Task: estimate the mBEEF result for Sr4SnSiO8 (space group F222).
Answer: mixing energy relative to Sr2SiO4 and Sr2SnO4 in the Fddd structure 23.41 meV atom⁻¹